Simulation summary

Rh2CoAl(11-20) slab (space group P3m1, #156), 5.4 Å film by DFT (PBEsol) → computed band gap 0.00 eV
Mg3Hf3Zr (space group P63/m), (0001) surface, 9.9 Å film by r²SCAN+SOC → computed band gap 0.00 eV
CuSn4 (space group P4/nbm, #125) by r²SCAN+SOC → computed band gap 0.00 eV
BiF3 (space group Cmcm, #63) by DFT (r2SCAN) → computed band gap 5.49 eV
W2SnS4Se2 (space group P1, #1) by r²SCAN+rVV10 → computed band gap 0.39 eV
roquesite (CuInS2) by PBEsol+U → computed band gap 0.44 eV; vs lab value: band gap = 1.5 eV (tetragonal, direct)
SrCuGaSi2 (space group I-4m2), (100) surface, 8.5 Å film by hybrid DFT (HSE06) → computed band gap 0.00 eV
HfIrSb (space group P-42m, #111) by hybrid DFT (HSE06) → computed band gap 0.00 eV
Pt2CuGa (space group I4/mmm, #139) by DFT (PBEsol) → computed band gap 0.00 eV
SrAg3Ga2(1 0 0) slab (space group C2/m, #12), 14.8 Å film by hybrid DFT (HSE06) → computed band gap 0.00 eV
Ag5Cu2(11-20) slab (space group R-3m, #166), 5.6 Å film by DFT (r2SCAN) → computed band gap 0.00 eV
ordered In0.6Ga0.2Al0.2Sb(1 0 0) slab (space group Imm2, #44), 9.0 Å film by DFT (PBEsol) → computed band gap 0.56 eV